First-principles data

LiCu2S2 (I-42d, no. 122) by r2SCAN -> total magnetic moment per atom 0.0 μ_B/atom